| crystal | space group | functional | energy relative to the Imm2 ordering [meV per atom] |
|---|---|---|---|
| Cd3SSe2 | Cc | GGA-PBE | -0.293 |